Task: estimate the r2SCAN result for an added O atom (bonded to 1 Ti at 1.70 Å and 1 Si at 1.81 Å with an angle of 160°; 2.0 Å into the amorphous SiO2 from the electrode's outer plane) at interstitial O (2.0 Å into the amorphous SiO2 from the electrode's outer plane) in a stack of amorphous HfO2 and amorphous SiO2 between TiN(001) electrodes with 1.7 more O per nm² (remark: one small model of the interface).
Answer: Bader charge of O (ground state) -1.18 e and gain of electrons on the atom with a core hole (in the bands within about 1 eV of the Fermi level) -0.01

Task: estimate the PBEsol ΔSCF on r2SCAN+rVV10 geometries result for an N atom (bonded to 2 C and Si, and to Cu of the surface; one of 2 alike) of intact adsorbed SiMe2(NMe2)2 on bare Cu(111) (coverage 1.14 per nm²) (remark: its lab check passed, but had no case like this; the hole is probably overscreened in this small cell).
Answer: core-level N 1s binding energy (from the Fermi level, calibrated to one measured line) 399.46 eV

Q: What does RPBE ΔSCF on r2SCAN+rVV10 geometries give for a surface Ti atom (bonded to 8 Si, and to Br of the adsorbate; level with the adsorbate-free surface's top heavy atom) beside intact adsorbed HBr on clean C54-TiSi2(001) (θ = 0.64 nm⁻²) (remark: its lab check passed, but had no case like this; the thin slab distorts; the surface is metastable, as it has a lower form; its calibration, in a metal, may not carry over; at best metastable, as a reacted form is lower)?
A: The core-level Ti 2p3/2 binding energy (from the Fermi level, calibrated to one measured line) is 453.86 eV.

Task: estimate the r2SCAN result for an O atom (bonded to 3 In; 2.67 Å from the defect) at interstitial H (charge -1; as H on metal; nearest metals In at 1.9 Å, In at 2.0 Å, In at 2.2 Å, In at 3.2 Å and Zn at 3.3 Å) in amorphous In-Zn oxide (In:Zn = 5:1) (remark: such values missed their lab check; a learned potential made the glass; usually not the lowest form at this charge).
Answer: quadrupole coupling C_Q of ¹⁷O 4.90 MHz and field-gradient asymmetry η 0.09

Q: What does DD-r2SCAN give for S replacing N (S_N) in beta-Si3N4 (3-fold Si-coordinated N site, mean distance 1.74 Å, total magnetic moment 1 μB for q = -2 and 0 μB for q = -3, metastable configuration for q = -3) (remark: it has rearranged away from the named sites; one charge is never the lowest (negative U); such values missed their lab check)?
A: The relaxation energy (charge -2, from the geometry of charge -3) is 1.12 eV, the Huang Rhys factor (charge -2, from the geometry of charge -3) is 30, the effective phonon energy (charge -2, along the -2/-3 configuration coordinate) is 33 meV, the relaxation energy (charge -3, from the geometry of charge -2) is 1.07 eV, the Huang Rhys factor (charge -3, from the geometry of charge -2) is 22 and the effective phonon energy (charge -3, along the -2/-3 configuration coordinate) is 42 meV.

Task: estimate the r2SCAN+rVV10 result for the reaction Si-O + H2S → Si-SH + H-O of one molecule with one Si-O bond in carbon-doped oxide (SiCOH) with two CH3 for every three Si (amorphous Si27C18O45H54 model) (at the bond with the most stable TS found) (remark: barely checked against measurements; the glass is a bond-switching model; probably about 0.2 eV too low, to judge by coupled cluster on molecules).
Answer: activation barrier (from the molecule's lowest state beside the bond) 1.79 eV

Q: What does HSE06 on r2SCAN+rVV10 geometries give for the 180° domain wall on the (31-40) plane in wurtzite GaP (kinked IDB*, kink spacing 3½ cells, migrating by kink motion, -3% biaxial strain perpendicular to the polar axis) (remark: not checked against measurements)?
A: The wall energy is 320.5 mJ/m² and the barrier for the whole wall to move one step is 168.3 mJ/m².

Q: What does r2SCAN+rVV10 give for the reaction Si-H* + ZrCl4 → Si-ZrCl3* + HCl (ligand exchange on a hydrogen-ended surface) on Si(111), with one H on each top Si atom (1.15 nm² cell) (remark: not checked against measurements)?
A: The activation barrier (from the adsorbed state) is 1.98 eV, the transition-state energy (relative to the separated reactants) is 1.60 eV, the reverse barrier (from the adsorbed products) is 0.33 eV and the overall barrier (largest rise from any state to a later one, desorption included) is 1.98 eV.

Q: What does r2SCAN+rVV10 give for one Bi atom on free-standing monolayer h-BN with a four-atom hole (one N and its three neighbours) (where it lands) (remark: this method missed its lab check)?
A: The distance from the sheet's mid-plane is 0.75 Å.

Q: What does r2SCAN give for N replacing O (N_O) in InGaZnO4 in P2/m (cation-ordered structure, O site coordinated by 2 Ga + 2 Zn (mean distance 1.99 Å), total magnetic moment 2 μB for q = +3 and 1 μB for q = +2) (remark: one charge is never the lowest (negative U); the spin is unsure; from an extrapolated curve; such barriers missed their lab check, and real ones can be far lower)?
A: The classical capture barrier from the configuration-coordinate curves (electron capture at charge +3) is 0.02 eV, the Marcus capture barrier (electron capture at charge +3) is 0.04 eV and the Marcus capture barrier (hole capture at charge +2) is 0.23 eV.

Task: estimate the scalar-relativistic r2SCAN result for an isolated Kr⁰–In⁰ atom pair (lowest unrestricted SCF solution located).
Answer: net number of unpaired spins (0.3 Å apart) 3, net number of unpaired spins (0.35 Å apart) 1, net number of unpaired spins (0.4 Å apart) 1, net number of unpaired spins (0.45 Å apart) 3, net number of unpaired spins (0.5 Å apart) 3 and net number of unpaired spins (0.6 Å apart) 3

Task: estimate the r2SCAN result for D022 Al3Hf(112) under a thin melt-quenched SiO2 layer (layer of 39 atoms per nm², mean of 2 samples, 116 Å² surface cell) (remark: not checked against measurements; a learned potential made the layer).
Answer: fraction of reflected electrons that keep their in-plane wavevector 0.45 and fraction of electrons reflected into another band 0.36

Q: What does RPBE//rev-vdW-DF2 give for SiCl adsorbed on the Si-terminated (112) surface of tetragonal MoSi2 precovered with Si at 7.3 nm⁻² (surface cell area 1.24 nm²) (remark: the same calculation in rev-vdW-DF2 missed its lab check on clean surfaces; the surface itself rearranges; the layer rearranges into a lower form than its reference; the search may have missed a lower arrangement of the layer)?
A: The formation energy (against SiH4(g), HCl(g) and H2(g)) is -0.59 eV and the change in adsorption energy from the clean surface (positive if weaker) is 0.03 eV.

Task: estimate the r2SCAN result for an O vacancy with added 2 F near the interface of orthorhombic Hf0.5Zr0.5O2(100) on amorphous SiO2 (0.3 Å beyond interface 1, inside orthorhombic Hf0.5Zr0.5O2) (remark: one site in one model; shallow levels aren't counted; the defect moves or rebonds away from this site).
Answer: stable charge with the Fermi level at the VBM of orthorhombic Hf0.5Zr0.5O2 2 e and stable charge with the Fermi level at the CBM of orthorhombic Hf0.5Zr0.5O2 0.00 e

Task: estimate the PBEsol result for rutile TiO2 ((111) film strained 25% of the way to the lattice of RuO2, space group Imma, the ideal rutile cell's axes a ≤ b) (remark: the same calculation in PBEsol on the r2SCAN+rVV10 structure missed its lab check).
Answer: optical permittivity along a 7.29, optical permittivity along b 7.29 and optical permittivity along c 8.75

Task: estimate the RPBE//rev-vdW-DF2 result for the surface reaction SiHF3_ads → SiHF2_ads + F_ads on single-crystal Ir(211) (remark: not checked against measurements).
Answer: reaction energy (each species adsorbed separately) 0.15 eV